Simulation summary

Compound, System, Method, Unit-cell edge length a [angstrom], Unit-cell edge length c [angstrom], "Doped-site bond distance d_avg, averaged over the 6 nearest neighbours [angstrom]", Atomic volume change ΔΩ/Ω0 [%]
B8 AlAs, "Al-site Ga, on 1 of 24 sublattice sites", DFT-r2SCAN, 3.762, 5.912, 2.654, 0.272